{"compound": "hydroxylated (001) surface of monoclinic HfO2 with 7.6 bridging OH groups per nm²", "system": "Hf atom (in C7H11HfN; bonded to N and 5 C, and to 3 O of the surface) of the adsorbed product of the step O-H* + O-Hf(C5H5)(NMe2)2* → (O)2Hf(C5H5)(NMe2)* + HNMe2 (earlier: HfCp(NMe2)3 binds at O-H and loses NMe2 as HNMe2), coverage 0.95 per nm²", "method": "r2SCAN+rVV10", "remark": "the product may have lower forms", "bond distance R(Hf–N) [Å]": 2.24, "smallest bonded Hf–C distance [Å]": 2.52, "maximum Hf–C bond length [Å]": 2.60, "min. Hf-O bond length (to surface) [Å]": 2.00, "longest Hf–O(surf) bond length [Å]": 2.06, "perpendicular height above the outermost heavy atom of the adsorbate-free substrate [Å]": 1.0}
{"compound": "GaN", "system": "defect pair of B on the Ga site and Fe on the Ga site (BGa–FeGa), charge -1, spin 2, about C1 symmetry, nucleus: N with 3 Ga at 1.91 Å and 1 Fe at 2.06 Å, 2.06 Å from the atom with the most spin", "method": "HSE06", "integrated p spin density inside the atomic PAW sphere [electrons]": 0.024}
{"compound": "monoclinic Ga2O3", "system": "defect pair of Si on the Ga site and an O interstitial (Si_Ga–O_i), charge -1, at a 4-fold site of Ga, C1 symmetry, local vibrational mode: the highest of 3", "method": "PBEsol at r2SCAN's lattice", "remark": "its lab check passed, but had no case like this; the structure may be metastable in r2SCAN", "vibrational frequency in the harmonic approximation [1/cm]": 903}
{"compound": "reconstructed amorphous SiO2 with OH", "system": "recoil ejection of Si from the surface, kick along the outward normal to the Si atom and not to its ligands, which has 4 Si-O bonds to the surface or its ligands and lies 2.57 Å below the highest atom, 1.45 nm² cell at 0 K, one trajectory after a recoil of 29.8 eV, the departing fragment being the kicked atoms with any ligands that hung on them, less any that have broken away", "method": "r2SCAN molecular dynamics", "remark": "a learned potential made the glass", "vertical rise of the escaping fragment at 54.65 fs [Å]": 3.50, "vertical rise of the escaping fragment at 66.2 fs [Å]": 4.03, "vertical rise of the escaping fragment at 78.05 fs [Å]": 4.54, "vertical rise of the escaping fragment at 89.71 fs [Å]": 5.02}
{"compound": "4H-SiC", "system": "defect pair of F on the C site and P on the C site (FC–PC), 4H polytype, charge +1, spin 1/2, on the quasi-cubic site of C and the quasi-cubic site of C, about C1 symmetry, nucleus: F with 1 Si at 1.63 Å, part of the defect, 2.23 Å from the atom with the most spin", "method": "HSE06", "remark": "in a test radical the isotropic part was over 25% off the all-electron value", "a_iso(¹⁹F) [MHz]": 530, "axial component b of the fluorine-19 hyperfine interaction (A∥ = a_iso + 2b) [MHz]": 51.5}
{"compound": "hydroxylated (0001) surface of α-Al2O3 with a bridging OH density of 15.3 nm⁻²", "system": "surface O atom (bonded to 2 Al, and to W of the adsorbate; 0.1 Å above the adsorbate-free surface's top heavy atom) beside the adsorbed product of the step O-H* + O-WCl4* → (O)2WCl3* + HCl (earlier: WCl5 binds at O-H and loses Cl as HCl), coverage 0.73 per nm²", "method": "r2SCAN ΔSCF on r2SCAN+rVV10 geometries", "remark": "its lab check passed, but had no case like this; the product may have lower forms; less sure, as electrons probably drifted into a level that the hole pulls down", "O 1s core ionization energy (relative to the vacuum level of the surface with no adsorbate, calibrated using one experimental peak) [eV]": 534.99, "O 1s chemical shift referenced to the substrate's own O 1s line [eV]": 0.75, "final-state relaxation term in BE(O 1s) − BE(substrate O 1s) [eV]": -0.78}
{"compound": "silicon (100) surface (2×1) whose dimers each carry one hydrogen atom and one OH group, with all the groups on the same side of the row", "system": "F atom (in F2S, which has no bond to the surface; bonded to S; one of 2 alike) of reacted SF4 (split into F2S (with no bond to the surface) and 2 × F (on Si)), coverage 0.85 per nm²", "method": "HSE06 ΔSCF on r2SCAN+rVV10 geometries", "remark": "not checked against measurements; the surface is metastable, as it has a lower form; other products may be lower; less sure, as electrons probably drifted into a level that the hole pulls down; a charge-transfer final state, so the main line may lie higher", "E_B(F 1s) minus mean E_B of the 4 F bonded to S in gaseous SF4 [eV]": -2.29}
{"compound": "the gas-phase protolysis ScCl2F + HF → ScClF2 + HCl", "method": "ωB97M-V//ωB97X-D3(BJ)", "remark": "this method missed its lab check on transition metals' reaction enthalpies", "ΔH_r(T = 298 K) [kJ mol⁻¹]": -20.2, "ΔG_rxn (100 °C, 1 bar) [kJ mol⁻¹]": -21.4, "ΔG_rxn (200 °C, 1 bar) [kJ mol⁻¹]": -21.9, "ΔG_rxn (300 °C, 1 bar) [kJ mol⁻¹]": -22.3, "ΔG_rxn (400 °C, 1 bar) [kJ mol⁻¹]": -22.7}
{"compound": "pristine AlN(10-10)", "system": "ordered monolayer of the thiol C7H8S (R-SH → RS* + H*, R = benzyl, H* on a surface anion), 3.24 molecules per nm², 1 per cell", "method": "r2SCAN+rVV10 on rev-vdW-DF2 geometries", "remark": "this kind of calculation missed its lab check; such changes were mostly too negative", "work function change upon coating (vacuum level shift, no band bending) [eV]": -0.70}
{"compound": "reaction Ir(C2H4)2(acac)* → Ir(C2H4)2* + acac* on Ir(211) precovered with 7.7 CO per nm²", "system": "1.82 nm² cell, acac: acetylacetonate", "method": "harmonic transition-state theory on RPBE//rev-vdW-DF2", "remark": "the barrier may be too high, as the path starts above the reactants' lowest state; DFT didn't follow the whole path; may be too fast, as any rise to the separated fragments isn't counted", "log10 of the reactive uptake coefficient at 300 °C, excluding site blocking by the layer": -41.2}
{"compound": "TiSi2", "space_group": "#70", "system": "Os diffusion via vacancies, on Ti's site, paired with a vacancy of Ti, axes a < b < c", "method": "r2SCAN", "remark": "not checked against measurements", "impurity–vacancy binding energy (positive if attractive) [eV]": 0.41}
{"compound": "amorphous In2O3 (a-In2O3)", "system": "O atom (bonded to 4 In; 2.31 Å from the defect) at interstitial H (charge +1; as a hydroxyl; nearest metals In at 2.4 Å, In at 2.4 Å, In at 2.5 Å, In at 2.7 Å and In at 3.5 Å)", "method": "r2SCAN", "remark": "such values missed their lab check; a learned potential made the glass; the structure isn't a minimum in HSE06; the sign means little, as η is near 1", "nuclear quadrupole coupling constant C_Q of ¹⁷O [MHz]": -1.82, "electric field gradient asymmetry parameter": 0.91}